Calculated properties

Within r2SCAN ΔSCF on r2SCAN+rVV10 geometries, a surface Ir atom (bonded to 9 Ir, and to 2 C of the adsorbate; 0.1 Å above the adsorbate-free surface's top heavy atom) beside intact adsorbed C2H2 on clean Ir(111) surface (coverage 0.98 per nm²) is found to have an Ir 4f7/2 core-level binding energy relative to EF (calibrated against one experimental peak) of 60.63 eV, an Ir 4f7/2 relative binding energy (substrate line set to zero) of -0.18 eV, an initial-state part of BE(Ir 4f7/2) − BE(substrate Ir 4f7/2) of -0.29 eV and a relaxation contribution to the Ir 4f7/2 chemical shift with respect to the substrate peak of 0.11 eV.